Calculated properties

Within HSE06, ruthenium in an interstitial position in diamond cubic Si (charge -1, spin 1/2, about D2d symmetry, nucleus: Si with 4 Si at 2.35 to 2.38 Å and 1 Ru at 2.68 Å, 2.68 Å from the atom with the most spin, mean of 2 alike) (remark: the isotropic part lacks core polarization) is found to have a ²⁹Si HFC A_xx (principal value of smallest magnitude) of -6.20 MHz, a ²⁹Si hyperfine parameter A_2 (principal values ordered by magnitude) of -6.46 MHz and a ²⁹Si principal hyperfine coupling constant of largest magnitude of -7.11 MHz.
Within HSE06, iron replacing silicon in N2 O1 Si2 in Cmc2_1, No. 36 (charge -2, spin 2, about C1 symmetry, nucleus: Si with 1 O at 1.64 Å and 3 N at 1.64 to 1.75 Å, 3.04 Å from the atom with the most spin) (remark: the isotropic part lacks core polarization) is found to have a ²⁹Si HFC A_xx (principal value of smallest magnitude) of 1.04 MHz, a ²⁹Si hyperfine parameter A_2 (principal values ordered by magnitude) of 2.39 MHz and a ²⁹Si principal hyperfine coupling constant of largest magnitude of 2.57 MHz.
A pair made of a carbon monovacancy and arsenic replacing silicon in 4H-SiC in P6_3mc, No. 186 (4H polytype, charge 0, spin 1/2, on the hexagonal site of Si and the quasi-cubic site of C, about Cs symmetry, nucleus: Si with 3 C at 1.88 Å, with the most spin) was studied in HSE06 (remark: the isotropic part lacks core polarization), where its ²⁹Si HFC A_xx (principal value of smallest magnitude) equals -370 MHz, its ²⁹Si hyperfine parameter A_2 (principal values ordered by magnitude) equals -371 MHz and its ²⁹Si principal hyperfine coupling constant of largest magnitude equals -522 MHz.
Within HSE06, manganese replacing silicon in beta-Si3N4 (charge 0, spin 3/2, about Cs symmetry, nucleus: Si with 4 N at 1.69 to 1.74 Å, 2.97 Å from the atom with the most spin, mean of 2 alike) (remark: the isotropic part lacks core polarization) is found to have a ²⁹Si HFC A_xx (principal value of smallest magnitude) of -6.06 MHz, a ²⁹Si hyperfine parameter A_2 (principal values ordered by magnitude) of -6.75 MHz and a ²⁹Si principal hyperfine coupling constant of largest magnitude of -8.59 MHz.
Within HSE06, a pair made of tin replacing silicon and carbon replacing silicon in alpha-quartz SiO2 (charge +1, spin 1/2, about C1 symmetry, nucleus: Si with 4 O at 1.60 to 1.67 Å, 1.67 Å from the atom with the most spin) (remark: the isotropic part lacks core polarization) is found to have a ²⁹Si HFC A_xx (principal value of smallest magnitude) of 37.0 MHz, a ²⁹Si hyperfine parameter A_2 (principal values ordered by magnitude) of 39.6 MHz and a ²⁹Si principal hyperfine coupling constant of largest magnitude of 40.1 MHz.